| Formula | Space group | System | Method | Result |
|---|---|---|---|---|
| MoNi9Al2 | P4/mmm | manganese substitutional on nickel (Mn_Ni) (site 4 of 4), x_Mn = 5.56% | DFT (PBEsol) | density of states within about 0.4 eV of the Fermi energy 0.752 states/eV per atom; spin polarization ratio near the Fermi energy -13.29 %; net spin magnetic moment per cell 2.163 μB; largest atomic spin magnetic moment 1.765 μB |
| Mg2IrCuO6 | R3 | - | mBEEF | density of states within about 0.4 eV of the Fermi energy 0.572 states/eV per atom |
| MgSc2Zn | Fm-3m | - | DFT (PBEsol) | density of states within about 0.4 eV of the Fermi energy 0.943 states/eV per atom |
| Sc3NbO | R-3m | Bi substituting for Nb, 1 in 7 | BEEF-vdW | density of states within about 0.4 eV of the Fermi energy 0.901 states/eV per atom |
| Ti3NbN4 | Pm-3m | iron substitutional on titanium (Fe_Ti), 1 in every 12 substituted | mBEEF | density of states within about 0.4 eV of the Fermi energy 0.443 states/eV per atom; spin polarization ratio near the Fermi energy -6.77 %; largest atomic spin magnetic moment 3.352 μB |
| CuCoSi | P-62m | - | DFT (PBEsol) | density of states within about 0.4 eV of the Fermi energy 0.429 states/eV per atom |
| Ba3ZrTa2O9 | P4/mmm | neutral missing oxygen atom (v_O) (site 3 of 4), 30 atoms/cell | HSE06 hybrid DFT | density of states within about 0.4 eV of the Fermi energy 0.253 states/eV per atom |
| Hf2ZrTi3N6 | Cm | Bi substituting for Ti (site 3 of 3), 11.1% Bi | DFT (PBEsol) | density of states within about 0.4 eV of the Fermi energy 0.361 states/eV per atom |
| Sr3LaTaAl3O12 | Amm2 | neutral missing strontium atom (v_Sr) (site 1 of 2), 40 atoms/cell | DFT (PBEsol) | density of states within about 0.4 eV of the Fermi energy 0.576 states/eV per atom |
| Zr2ZnSi | Amm2 | - | N12 | density of states within about 0.4 eV of the Fermi energy 0.667 states/eV per atom |
| Mg14InSn | P4/mmm | neutral N interstitial, 32-atom cell | r2SCAN meta-GGA | density of states within about 0.4 eV of the Fermi energy 0.373 states/eV per atom |
| LaRuNiGa2 | P4/nmm | neutral missing gallium atom (v_Ga) (4-fold site), 30 atoms/cell | BEEF-vdW | density of states within about 0.4 eV of the Fermi energy 0.671 states/eV per atom |
| HfPd2Cu | P4/mmm | neutral missing palladium atom (v_Pd), 32 atoms/cell | HSE06 hybrid DFT | density of states within about 0.4 eV of the Fermi energy 0.265 states/eV per atom |
| HfZrNb2Sn2 | I4mm | - | optB88-vdW | density of states within about 0.4 eV of the Fermi energy 0.592 states/eV per atom |
| Co2AlSi2 | P-3m1 | tin substitutional on aluminum (Sn_Al), 1 in every 9 substituted | HSE06 hybrid DFT | density of states within about 0.4 eV of the Fermi energy 0.226 states/eV per atom |
| Ti2Ru4Ni2AlSi3 | I4mm | - | DFT (PBEsol) | density of states within about 0.4 eV of the Fermi energy 0.511 states/eV per atom |
| Ti2ZnSb3 | P-4m2 | - | r2SCAN meta-GGA | density of states within about 0.4 eV of the Fermi energy 0.620 states/eV per atom |
| Y6GaTe5 | C2/m | neutral Te vacancy (site 2 of 3), 36-atom cell | r2SCAN+SOC | density of states within about 0.4 eV of the Fermi energy 0.454 states/eV per atom |
| Ta2Nb2W7Mo | P3m1 | Zr substituting for Nb (14-fold site), 1 in 6 | r2SCAN+SOC | density of states within about 0.4 eV of the Fermi energy 0.499 states/eV per atom |
| Pt2Sn3 | P63/mmc | Sc substituting for Sn (10-fold site), 4.17% Sc | DFT (PBEsol) | density of states within about 0.4 eV of the Fermi energy 0.331 states/eV per atom |
| ZrV4Mo | F-43m | - | optB88-vdW | density of states within about 0.4 eV of the Fermi energy 1.288 states/eV per atom |
| Sc6IrCo5 | C2/m | manganese substitutional on cobalt (Mn_Co) (site 1 of 3), 1 in every 15 substituted | BEEF-vdW | density of states within about 0.4 eV of the Fermi energy 0.549 states/eV per atom; spin polarization ratio near the Fermi energy -0.14 %; net spin magnetic moment per cell 4.451 μB; largest atomic spin magnetic moment 2.502 μB |
| Ba2AgGa3 | Fmmm | Rb substituting for Ba (next to 2 Ag and 10 Ga), 1 in 8 | r2SCAN+rVV10 | density of states within about 0.4 eV of the Fermi energy 0.646 states/eV per atom |
| TiMo3Te8 | P-6m2 | neutral missing molybdenum atom (v_Mo) (site 2 of 2), 36 atoms/cell | mBEEF | density of states within about 0.4 eV of the Fermi energy 0.494 states/eV per atom |